- amorphous indium tungsten zinc oxide (In:W:Zn = 3:1:2 in atomic ratio) with interstitial hydrogen, site-averaged, O coordinated to 1 In: r²SCAN (remark: a learned potential made the glass; not checked against measurements) energy offset from the mean O site, q = +1 0.17 eV
- gaseous Mo(HCOO)Br3: PW6B95-D3(BJ)//ωB97X-D3(BJ) (remark: the singlet is spin-contaminated, so the true gap may be twice this) E(singlet) − E(triplet) 33.2 kJ mol⁻¹
- amorphous oxide of In and Zn in the atomic ratio 2:1, O atom (neighbours Zn at 1.94 Å (which has 4 O), In at 2.15 Å (6 O), Zn at 2.21 Å (5 O), In at 2.23 Å (5 O)), defect-free quenched configuration #4, spectral broadening 1 eV, measured ZnO peak used as the energy calibration standard: r2SCAN with a full core hole (remark: such values missed their lab check; a learned potential made the glass) O K-edge absorption onset at a cross section of 0.25 Mb 531.39 eV, O K-edge XAS intensity-weighted average energy (IWAE, 528–548 eV) 538.38 eV, O K-edge XANES peak energy (peak 1 of 3) 532.9 eV, energy of the 2nd of 3 peaks in the O K-edge XANES 538.1 eV, O K-edge XANES peak position (peak 3 of 3) 542.9 eV
- anatase TiO$_2$(001) hydroxylated to 4.7 terminal OH groups/nm², surface Ti atom (bonded to 5 O, and to N of the adsorbate; 1.6 Å below the adsorbate-free surface's top heavy atom) beside intact adsorbed aniline, θ = 0.78 nm⁻²: r2SCAN ΔSCF on r2SCAN+rVV10 geometries (remark: the real surface's full reconstruction is left out; its calibration, in a metal, may not carry over; less sure, as electrons probably drifted into a level that the hole pulls down; less sure for a transition metal in a compound) Ti 2p3/2 binding energy (referenced to the vacuum level of the adsorbate-free surface, calibrated to one measured line) 463.25 eV
- baddeleyite (zirconium(IV) oxide), oxygen-site fluorine adjacent to zirconium-site yttrium, charge +1, spin 1/2, on the O site with 3 Zr at a mean 2.09 Å, about C1 symmetry, nucleus: Zr with 7 O at 2.07 to 2.19 Å, 2.16 Å from the atom with the most spin: r2SCAN on HSE06 geometries (remark: the isotropic part is numerically unsure by about 3 MHz; the isotropic part lacks core polarization; in a test radical the isotropic part was over 25% off the all-electron value) a$_{iso}$(⁹¹Zr) 10.3 MHz
- single Mn adatom on a WS$_2$ monolayer, no chemical reaction with the support: rev-vdW-DF2 (remark: the same calculation in r2SCAN+rVV10 missed its lab check) E$_b$ = E$_{slab}$ + E$_{atom}$ − E$_{slab}$+atom 0.73 eV
- CH$_2$OH* on Ru(10$\bar{1}$5) at an EtCp precoverage of 1.8 nm⁻², surface cell area 1.69 nm²: rev-vdW-DF2 nearest-neighbour C_ads–Ru_surf distance 2.14 angstrom, nearest-neighbour H_ads–Ru_surf distance 1.90 angstrom, longest C–H bond in the adsorbed species 1.19 angstrom, d_C–O of the adsorbed species 1.41 angstrom, d_O–H of the adsorbed species 0.99 angstrom
- rutile SnO2 (space group P42/mnm), Ta on Sn's site next to a vacancy of Sn, charge -2, spin 1/2, about C1 symmetry, nucleus: Sn with 6 O at 2.05 to 2.08 Å, 3.98 Å from the atom with the most spin: PBEsol on HSE06 geometries (remark: the isotropic part lacks core polarization) isotropic ¹¹⁹Sn hyperfine coupling constant A$_{iso}$ 34.4 MHz, anisotropic part (A∥ − a)/2 of the ¹¹⁹Sn hyperfine interaction -0.28 MHz
- orthorhombic hafnium(IV) oxide (space group Pca2$_1$), hafnium-site magnesium adjacent to hafnium-site silicon, charge -1, spin 1/2, about C1 symmetry, nucleus: Mg with 6 O at 2.03 to 2.40 Å, part of the defect, 2.84 Å from the atom with the most spin: DD-PBE0 on HSE06 geometries (remark: this charge is never the stable one; the electron may be partly the host's own) magnesium-25 quadrupole coupling constant eQV_zz/h -6.04 MHz, integrated spin magnetization in the atom's Voronoi volume 0.000 electrons
- bare Al(111), C atom (bonded to H and 2 C; one of 3 alike) of intact adsorbed pyridine, coverage 0.91 per nm²: r2SCAN ΔSCF on r2SCAN+rVV10 geometries (remark: not checked against measurements) initial-state part of the C 1s shift (relative to C bonded to H and 2 C in gaseous pyridine, a mean over 3 such atoms, after adding the adsorbate-free surface's work function) 1.38 eV
- hydroxylated bixbyite In2O3(111), with 3.4 bridging OH per nm², W atom (in F5W; bonded to 5 F, and to O of the surface) of the adsorbed product of the step O-H* + WF6 → O-WF5* + HF, coverage 0.56 per nm²: PBEsol ΔSCF on r2SCAN+rVV10 geometries (remark: not checked against measurements; the product may have lower forms; less sure, as electrons probably drifted into a level that the hole pulls down; less sure for a transition metal in a compound) W 4f7/2 BE shift from W with 6 bonded F neighbors in WF$_6$ vapor -4.58 eV
- bond scission in SiH$_3$CH$_3$* giving CH$_3$* and SiH$_3$* on the Si-terminated (111) facet of CoSi$_2$ bearing 16.1 Si adatoms per nm², surface cell area 1.12 nm²: rev-vdW-DF2 TS C···Si distance (bond cleavage) 2.26 angstrom, magnitude of the imaginary vibrational wavenumber at the saddle point, slab kept rigid 378 1/cm, transition-state net Bader charge of the adsorbate -0.09 e, ΔE$_{ZPE}$‡ for the forward reaction -0.05 eV
- β-Si3N4(0001) with 6.0 NH2 and 6.0 NH per nm², Si atom (in C4H13N2Si; bonded to H and 2 N, and to N of the surface) of the adsorbed product of the step N-SiH2(NEt2)* + NH2 → N-SiH(NH2)(NEt2)* + H (earlier: SiH2(NEt2)2 binds at N-H and loses NEt2 as HNEt2), coverage 0.67 per nm²: HSE06 ΔSCF on r2SCAN+rVV10 geometries (remark: its lab check passed, but had no case like this; the product may have lower forms) Si 2p3/2 binding energy (referenced to the vacuum level of the adsorbate-free surface, calibrated to one measured line) 105.13 eV, Si 2p3/2 core-level shift with respect to the substrate line 0.45 eV
- ZnO in the P63mc structure containing 5.9×10²⁰ molybdenum impurities per cubic centimeter on 1.39% of the zinc lattice positions, neutral impurities periodically arranged on sites of 3m symmetry, undoped crystal's r2SCAN cell dimensions, no spin-orbit interaction: LAK on r2SCAN geometries (remark: not checked against measurements) calculated energy gap of the pure host crystal 1.463 eV
- wet-etch step in which aqueous OH⁻ breaks the Ta-O bond of the Ta$_2$O$_5$ cluster model TaO(OH)$_2$-OTaO(OH)$_2$, etchant 1 mol dm⁻³, 1 additional explicit solvent water, hydrolytic cleavage: LC-ωPBE-D3(BJ)/SMD//B3LYP-D4 (remark: this method missed its lab check; includes the metal's uptake of water; the metal may hold too few waters; with so few waters the separated reactants lie too high, so the etchant seems too reactive; forms with a further bridge, which can be much lower, were left out) complexation free energy at 25 °C (reactant complex minus separated reactants) -113.6 kJ mol⁻¹, ΔG‡ (Ta–O cleavage, 25 °C, vs. separated reactants) -64.5 kJ mol⁻¹, product-complex free energy at 25 °C, referenced to the free reactants -66.5 kJ mol⁻¹
- 2L AlSe with parallel GaSe-type layers, sliding AbbA BccB → AbbA CaaC, stacking order: bottom → top, anions: uppercase: r2SCAN+rVV10 (remark: not checked against measurements) change in the electrostatic potential discontinuity, top-side minus bottom-side vacuum -3.9 mV, switchable 2D sheet polarization (half the size of the change in dipole per area normal to the plane) 0.017 pC/m, interlayer binding energy 14.10 meV/Å^2, interlayer sliding barrier 12.20 meV per unit cell, areal sliding energy barrier 1.007 meV/Å^2, theoretical shear strength for interlayer slip 237 MPa
- heteroepitaxial Si$_{0.5}$Ge$_{0.5}$ on Si(001) constrained to the substrate's in-plane lattice constant, Si atom (bonded to 2 Si at 2.38 Å and 1 Ge at 2.56 Å; 2.0 Å from the defect's centre; 0.7 Å into the Si from the interface) at a Si vacancy (charge -1; spin moment 1 μB; 0.7 Å into the Si0.5Ge0.5 from the interface) in a stack: PBEsol ΔSCF on HSE06 geometries (remark: atoms' shifts narrowly missed their lab check; one small model of the interface; includes a move of the unpaired electrons, which photoemission may not show; the frozen core made Si's shifts 12% too large in test molecules) final-state term of ΔE$_B$(Si 2p) relative to the same atom in the defect-free model -0.41 eV
- α-quartz SiO2(10-10) with 7.6 vicinal silanols per nm², etch step (*O)Si(OH)3 + H2O(g) → *OH + Si(OH)4(g) (H2O breaking the last Si-O back bond; once the site has reacted with 2 H2O), 1.31 nm² cell: transition-state theory on RPBE//r2SCAN+rVV10 (remark: r2SCAN+rVV10 missed its lab check on barriers; this method's largest rise lies between other states) log10 of the forward rate per vacant site (s⁻¹) from the gas at a reactant partial pressure of 1 Torr and 25 °C -13.7, log10 of the forward rate per vacant site (s⁻¹) from the gas at a reactant partial pressure of 1 Torr and 250 °C -6.9, log10 of the forward rate per vacant site (s⁻¹) from the gas at a reactant partial pressure of 1 Torr and 600 °C -3.2, log₁₀[k(25 °C)/s⁻¹] for reaction from the adsorbed complex -7.3, log₁₀[k(250 °C)/s⁻¹] for reaction from the adsorbed complex 1.6, log₁₀[k(600 °C)/s⁻¹] for reaction from the adsorbed complex 6.3
- clean Cu(111) dosed with 9.1 Cl atoms per nm², one impact of a neutral 15 eV Ar atom, incidence: normal, impact parameters: 0.84 Å (Cl, 1.6 Å above origin) and 0.17 Å (Cu, 0.4 Å below origin), slab temperature: 0 K, depth origin: topmost host atom, positive downward: r2SCAN molecular dynamics (remark: the total energy wasn't well conserved; one trajectory, not a mean) total kinetic energy of the slab atoms after 53.9 fs 6.24 eV, total kinetic energy of the slab atoms after 70.5 fs 6.86 eV, total kinetic energy of the slab atoms after 102.9 fs 5.42 eV, total kinetic energy of the slab atoms after 145.6 fs 5.01 eV, total kinetic energy of the slab atoms after 203.7 fs 6.02 eV, total kinetic energy of the slab atoms after 257.3 fs 4.70 eV
- overlayer of Al$_2$O$_3$ on (001)-oriented In$_{0.5}$Ga$_{0.5}$As terminated by cations, O atom (bonded to 3 Al at 1.75 to 1.86 Å; 1.6 Å from the defect's centre; 2.2 Å into the amorphous Al2O3 from the interface) at an O vacancy (charge 0; 1.7 Å into the amorphous Al2O3 from the interface) in a stack: HSE06 ΔSCF (remark: atoms' shifts narrowly missed their lab check; one small model of the interface; the alloy is an ordered stand-in; includes a wider rearrangement of the stack; its carriers may lie in a trap of the stack's own) O 1s core-level shift (CLS) referenced to the same atom in the defect-free cell 2.48 eV
- reaction Ti(CH3CH(CH3)O)4* → Ti(CH3CH(CH3)O)3(CH3C(CH3)O)* + H* on Si-terminated C54-TiSi2(111) precovered with 7.7 CH3 per nm², surface cell area 1.82 nm²: RPBE//rev-vdW-DF2 (remark: the surface itself rearranges; an adsorbed state may be short-lived; a lower path may have been missed; the reactant is unbound in this method, so this means little) reaction barrier measured from the adsorbed reactant 2.54 eV
- free-standing (001) slab of polar orthorhombic (Pca21) Hf$_{0.5}$Zr$_{0.5}$O$_2$ with 6 cation layers, P ∥ c, alternating Hf/Zr planes, 1×2 cell, 1 adsorbed F⁻ (+ face) and 1 O → F (− face) per 53 Å²: r2SCAN+rVV10 (remark: not checked against measurements; the k-mesh can miss a band edge) EA (negative polar face) 3.74 eV, calculated energy gap (counting any surface states) 4.00 eV
- (1$\bar{1}$02)-oriented α-phase Al$_2$O$_3$ (initially adsorbate-free) with 2 Cl substituted per O removed, at 6.6 O removed per nm², removal of one surface atom as AlCl3(g), 1.22 nm² surface cell: HSE06//r2SCAN+rVV10 (remark: not checked against measurements; a rebuilt layer, which a real surface needn't reach; an upper bound) removal energy at the easiest site found, with any ligands taken from the surface 0.81 eV
- amorphous oxide with a metal composition of In:Ga:Zn = 2:1:1, In atom (neighbours O at 2.02, 2.07, 2.08 and 2.27 Å; H at 2.44 Å; nearest metal Zn at 2.97 Å; 2.26 Å from the defect) at an O vacancy with one H 2.0 Å away (charge 0; as H on metal; the missing O was bonded to 1 In, 1 Ga and 1 Zn; the metals nearest to the vacant site are Ga at 1.7 Å, In at 2.3 Å, Zn at 2.6 Å, Zn at 2.9 Å and Ga at 3.4 Å): HSE06 on r2SCAN geometries (remark: not checked against measurements; a learned potential made the glass; this method's Ga and In couplings were 30 to 70% too small in two measured radicals; the isotropic part lacks core polarization; this form is never the stable one in HSE06) Fermi contact term for ¹¹⁵In 124 MHz, principal hyperfine parameter A$_{ii}$ of ¹¹⁵In (smallest in magnitude) 101 MHz, ¹¹⁵In hyperfine interaction along the principal axis of second-strongest coupling 103 MHz, ¹¹⁵In HFCC (largest-magnitude principal component) 169 MHz